As4 Ca1 Y2 Zr1 (P2/m) was studied in r2SCAN meta-GGA, where its states at the Fermi level equals 0.12 per eV per atom.

Pt3Si (C2/m) was studied in r2SCAN meta-GGA, where its states at the Fermi level equals 0.16 per eV per atom.

Within r2SCAN meta-GGA, CrMn2Fe6 (C2/m) is found to have a states at the Fermi level of 0.52 per eV per atom.

Al3 La1 Pd1 (I4mm) was studied in r2SCAN meta-GGA, where its states at the Fermi level equals 0.47 per eV per atom.

Ag1 Cu3 Ga4 La2 (P-4m2) was studied in r2SCAN meta-GGA, where its states at the Fermi level equals 0.60 per eV per atom.

Within r2SCAN meta-GGA, Au2 Ba3 Rh2 (C2/m) is found to have a states at the Fermi level of 0.39 per eV per atom.

Within r2SCAN meta-GGA, Al1 Cr1 Rh6 (P4/mmm) is found to have a states at the Fermi level of 0.81 per eV per atom.

Within r2SCAN meta-GGA, Ga1 Ni2 Zn2 (C2/m) is found to have a states at the Fermi level of 0.28 per eV per atom.